Computed values

fully passivated Si(100)-2×1 with one NH₂ on each dimer atom along one side of the row and one H on each along the other, band of the bend of SiH bonded to three Si (4 modes per cell) at the reacting site before the step N-H* + MoO2Cl2 → N-MoO2Cl* + HCl, 1.2 nm² cell / PBEsol (remark: not checked against measurements; rough, from few k-points) / sum of the two in-plane components of the infrared intensity per cell 1100 km/mol